| Compound | Space group | Case | Functional | Remark | Result |
|---|---|---|---|---|---|
| HfZrO4 | Pc | Y on Hf's site, polar orthorhombic phase, Hf and Zr in alternate (001) planes, charge 0, spin 1/2, about C1 symmetry, nucleus: O with 2 Hf at 2.13 to 2.21 Å, 1 Zr at 2.29 Å and 1 O at 2.36 Å, with the most spin | DFT-HSE06 | a lower, rearranged state exists; the defect's images may have set the spin's place | isotropic ¹⁷O hyperfine coupling a -53.5 MHz; axial ¹⁷O hyperfine coupling b (A∥ = a + 2b) -97.0 MHz; quadrupole coupling eQVzz/h of ¹⁷O -9.88 MHz; field-gradient asymmetry η 0.05; net spin on the atom (in its Voronoi cell) 0.618 electrons; net s spin on the atom (in its PAW sphere) 0.011 electrons |
| monoclinic ZrO2 | - | Sr replacing Zr next to Cl replacing O (Sr(Zr)–Cl(O)), charge -2, spin 1/2, on the O site with 3 Zr at a mean 2.09 Å, about C1 symmetry, nucleus: O with 4 Zr at 2.13 to 2.23 Å, 2.15 Å from the atom with the most spin | PBEsol on HSE06 geometries | - | isotropic ¹⁷O hyperfine coupling a 0.90 MHz; axial ¹⁷O hyperfine coupling b (A∥ = a + 2b) -2.60 MHz; quadrupole coupling eQVzz/h of ¹⁷O -0.97 MHz; net spin on the atom (in its Voronoi cell) 0.036 electrons |
| ferroelectric orthorhombic HfO2 | - | O vacancy next to Ti replacing Hf (V(O)–Ti(Hf)), charge +1, spin 1/2, on the O site with 4 Hf at a mean 2.18 Å, about C1 symmetry, nucleus: O with 2 Hf at 2.05 to 2.09 Å and 1 Ti at 2.14 Å, 2.14 Å from the atom with the most spin | DFT-HSE06 | the electron may be partly the host's own | isotropic ¹⁷O hyperfine coupling a 1.80 MHz; axial ¹⁷O hyperfine coupling b (A∥ = a + 2b) -2.37 MHz; quadrupole coupling eQVzz/h of ¹⁷O 2.66 MHz; field-gradient asymmetry η 0.48; net spin on the atom (in its Voronoi cell) 0.022 electrons; net p spin on the atom (in its PAW sphere) 0.002 electrons |
| beta-Ga2O3 | C2/m | Li on Ga's site next to Li on Ga's site, charge -1, spin 1/2, on the Ga site with 4 O at a mean 1.84 Å and the Ga site with 4 O at a mean 1.84 Å, about C2 symmetry, nucleus: O with 2 Ga at 1.84 to 1.94 Å and 1 Li at 1.91 Å, with the most spin, mean of 2 alike | PBEsol on HSE06 geometries | - | isotropic ¹⁷O hyperfine coupling a -62.9 MHz; axial ¹⁷O hyperfine coupling b (A∥ = a + 2b) -71.0 MHz; quadrupole coupling eQVzz/h of ¹⁷O 5.63 MHz; net spin on the atom (in its Voronoi cell) 0.454 electrons |
| MgO | - | Mg vacancy next to Ga replacing Mg (V(Mg)–Ga(Mg)), charge 0, spin 1/2, about Cs symmetry, nucleus: O with 6 Mg at 2.08 to 2.14 Å, 2.94 Å from the atom with the most spin, mean of 2 alike | r2SCAN on HSE06 geometries | HSE06, which gave the structure, may spread the hole too far; in a test radical the isotropic part was over 25% off the all-electron value | isotropic ¹⁷O hyperfine coupling a -3.60 MHz; axial ¹⁷O hyperfine coupling b (A∥ = a + 2b) -5.60 MHz |
| α-Al2O3 | R-3c | Sc replacing Al (Sc(Al)), charge -1, spin 1/2, about C1 symmetry, nucleus: O with 4 Al at 1.85 to 1.98 Å, 3.31 Å from the atom with the most spin | r2SCAN on HSE06 geometries | in a test radical the isotropic part was over 25% off the all-electron value | isotropic ¹⁷O hyperfine coupling a -27.0 MHz; axial ¹⁷O hyperfine coupling b (A∥ = a + 2b) -1.28 MHz |